DFT results

* beta-HGaO2, Sn on the Ga site, 1 in 8: PBEsol+D3 calculated widest gap near the Fermi level 2.502 eV, calculated gap between filled and empty levels 0.000 eV; vs experimental value: HGaO2 (α, Pnma): optical gap = 5.27 eV (direct allowed transition, sol-gel dip-coated film on quartz, UV-VIS absorption)
* Ti3Ta3Al2C4 (P3m1), neutral Al vacancy (next to 6 Al and 6 Ti), 48-atom cell, from the pure elements: PBEsol formation energy 3.22 eV